[r2SCANh] SrCrO4 [Pnma]: median ħω of optical transitions = 7.165 eV